SrScRu2Ge2 in P4mm by PET-OMAD-S (machine-learned potential) → C44 18.02 GPa, Poisson's ratio from the Hill-averaged bulk and shear moduli 0.274, aggregate compressional wave velocity VP 3.971 km/s, isotropic aggregate VS 2.218 km/s, θD from elastic constants 268.6 K